DFT results

| compound | symmetry | system | method | remark | result |
|---|---|---|---|---|---|
| reaction Ta(N(CH3)2)(NH)* + H* → Ta(NH)* + HN(CH3)2* on N-terminated ε-TaN(10-11) | - | - | r2SCAN+rVV10//rev-vdW-DF2 | this method puts whole depositions too far uphill | reaction energy (each species adsorbed separately) 1.16 eV |
| gaseous trichloro(methyl)silane (SiMeCl3) | - | Cl atom (bonded to Si; one of 3 alike), isolated molecule | RPBE ΔSCF on r2SCAN+rVV10 geometries | - | core-level Cl 2p3/2 binding energy (from the vacuum level, calibrated to one measured line) 206.18 eV; core-level Cl 2p3/2 binding-energy shift (relative to Cl bonded to H in gaseous HCl) -1.21 eV |
| Si-H bond oxidation by aqueous HO2⁻ (SiGeSn cluster model Si(SiH3)(SnH3)(OH)-H) | - | 3 further explicit waters, etchant at 1 mol/L, multistep oxidation | ωB97M-V/SMD//B3LYP-D4 | this method missed its lab check | electronic energy of the reactant complex relative to the separated reactants -68.5 kJ/mol; electronic energy of the first transition state relative to the separated reactants (Si-O forms) -47.7 kJ/mol; electronic energy of the intermediate relative to the separated reactants (adduct) -66.0 kJ/mol; electronic energy of the product complex relative to the separated reactants -511.0 kJ/mol |
| isolated slab with 6 metal-atom layers built from bulk P42/nmc ZrO2 in the (100) orientation | - | indexed on a 3.6 × 3.6 × 5.2 Å cell, bare | HSE06 on r2SCAN+rVV10 geometries | not checked against measurements; the film left that phase as it relaxed, and what it became depends on the search | excess energy per surface area (mean of both faces, relative to the crystal) 1.127 J/m²; energy relative to the bulk monoclinic (P21/c) phase 534.1 meV per cation; magnitude of the difference between its faces' vacuum levels 0.00 eV |
| the reaction NiCl2(g) + SiH3Cl(g) → NiSi(s) + Cl2(g) + H2(g) + HCl(g) | - | - | RPBE//rev-vdW-DF2 | this method missed its lab check, putting depositions too far uphill | electronic reaction energy 0.60 eV; reaction free energy with each gas at 1 bar (200 °C) 0.26 eV; reaction free energy with each gas at 1 bar (300 °C) 0.20 eV; reaction free energy with each gas at 1 bar (400 °C) 0.14 eV |
| the aqueous cleavage of the Si-O bond of Si(C2H5)(OH)2-OSiH3 (a cluster model of a low-k film or a silane's monolayer) by HF with H3O⁺ | - | 3 further explicit waters, etchant at 1 mol/L, its parts already together, associative path | r2SCAN-D4/SMD//B3LYP-D4 | this method missed its lab check | Gibbs energy of the product complex relative to the separated reactants (25 °C) 11.7 kJ/mol |
| HNO3/hydroxylated α-Al2O3(0001), bridging OH density 15.3 nm⁻² | - | coverage 0.73 per nm², intact | HSE06-D3//r2SCAN+rVV10 | not checked against measurements | adsorption energy (negative if bound) -1.05 eV |
| Mg2Ir5AlB2 | P4/mbm, tetragonal | r2SCAN structure | HSE06 + Boltzmann transport with a constant mean free path | the same calculation in r2SCAN missed its lab check; so anisotropic that a polycrystal's value can lie far from the mean | apparent carrier density from the size of the mean Hall coefficient at 295 K 2.42 ×10²² cm⁻³; Hall mobility at 295 K per nm of mean free path 1.48 cm²/(V s) |